First-principles data

HSE06 hybrid DFT run on LaGaOSe2 (Pca21), (110) surface, ending in LaSe over Ga, from the bulk band edges finished: VBM depth below vacuum = 5.62 eV
r2SCAN meta-GGA run on LaCuOS (P4/nmm), (100) surface, ending in LaCuOS over LaCuOS, from the bulk band edges finished: VBM depth below vacuum = 3.78 eV
HSE06 hybrid DFT run on Bi₃O₂Se₃ (I4/mmm, tetragonal), (1 0 1) surface plane, top layer Bi, then O, Se and Bi, from the bulk band edges finished: VBM depth below vacuum = 4.75 eV
HSE06 hybrid DFT run on AgB₂S₄O₁₆ (P-1, triclinic), (1 1 0) surface plane, top layer O, then a half-occupied layer of O, S (out of SO), O (out of SO), a half-occupied layer of O, O, B, S, O and O, from the bulk band edges finished: VBM depth below vacuum = 10.34 eV
HSE06 hybrid DFT run on BaCa₂Te₃ (P-3m1, trigonal), (10-12) surface plane, top layer Te, then BaCa₂Te, from the bulk band edges finished: VBM depth below vacuum = 4.81 eV
r2SCAN meta-GGA run on orthorhombic KCdF₃, (1 0 0) surface plane, top layer 2 F, then K, from the bulk band edges finished: VBM depth below vacuum = 7.75 eV
r2SCAN meta-GGA run on ZnNbO₃F (C2/m, monoclinic), (2 0 -1) surface plane, top layer F, then Zn and 2 O, from the bulk band edges finished: VBM depth below vacuum = 7.46 eV
r2SCAN+rVV10 run on Ba₂HgS₃ (Pnma, orthorhombic), (1 0 0) surface plane, top layer Ba, then S (out of HgS), Ba, S, Hg (out of HgS) and S, from the bulk band edges finished: VBM depth below vacuum = 3.16 eV